Calculated properties

formula; system; theory; remark; result
Ge–N bond-breaking step in wet etching of surface-oxidized germanium nitride by aqueous H2O2 (GeF3-NHGe(OH)3 cluster, no O–O scission); 3 extra explicit H2O, [etchant] = 1 M, associative pathway; PBE0-D3(BJ)/SMD//B3LYP-D4; this method missed its lab check; "ΔG(TS4) relative to reactants at infinite separation, Ge-O forms, H transfer, 25 °C -3.5 kJ mol⁻¹; ΔG(INT4) vs. separated reactants (adduct, 25 °C) -38.7 kJ mol⁻¹; free energy of intermediate 5 (adduct) at 25 °C with respect to the separated reactants -39.5 kJ mol⁻¹; G_rel of the product complex (25 °C, reference: infinitely separated reactants) -38.6 kJ mol⁻¹"
SiF3-NHSiF3 + HF reaction in water (Si–N bond breaking, silicon nitride cluster model); 3 extra explicit H2O, [etchant] = 1 M, associative pathway; PBE0-D3(BJ)/SMD//B3LYP-D4; this method missed its lab check; "ΔG‡ of TS4 measured from the separated reactants at 25 °C (Si–N scission and H transfer) -9.6 kJ mol⁻¹; G_rel of the product complex (25 °C, reference: infinitely separated reactants) -33.3 kJ mol⁻¹"